{"compound": "Sn3Fe8Ti4C", "space_group": "Pm-3m", "method": "PET-OMat-S (machine-learned potential)", "polycrystalline shear modulus in the Voigt-Reuss-Hill approximation [GPa]": 76.82, "polycrystalline Young's modulus (Hill) [GPa]": 203.1, "ω_max(Γ) of the simulation cell [1/cm]": 337.3, "VRH Poisson's ratio": 0.322, "longitudinal wave velocity of the polycrystalline aggregate [km s⁻¹]": 6.001, "shear sound speed (polycrystalline) [km s⁻¹]": 3.075}
{"compound": "Al2TeSe", "system": "Sb substituting for Se in a sheet, 1 in 9", "method": "HSE06@PBE", "remark": "doubtful", "ionisation energy [eV]": 5.50}